Simulation summary

Compound; Symmetry; Case; Method; Remark; Result
monoclinic HfO2; P21/c; interstitial Mo, net spin 2 μB at charge +4 and 1 μB at charge +3; HSE06; "the spin is unsure; an unsure charge correction"; "mass-weighted displacement ΔQ between the charge states (+4/+3) 1.93 amu^½ Å; largest displacement of an atom between the charge states (+4/+3) 0.08 Å"
beta-Si3N4; P63/m; vacancy of N, on the N site with 3 Si neighbours at a mean 1.74 Å, net spin 1 μB at charge 0 and 0 μB at charge -1, in a metastable form at charge 0; DD-r²SCAN; -; "mass-weighted displacement ΔQ between the charge states (0/-1) 1.70 amu^½ Å; largest displacement of an atom between the charge states (0/-1) 0.24 Å"